Calculated properties

Compound & Symmetry & Functional & Computed smallest valence-to-conduction band gap at the same k-point [eV] \\
\hline
Ag$_{2}$GeSiS$_{4}$ & Fmm2, No. 42 & hybrid DFT (HSE06) & 2.068 \\